DFT results

| Formula | Symmetry | System | Method | IP [eV] |
|---|---|---|---|---|
| MoSSe | Cm | sheet, 2L | LDA | 5.33 |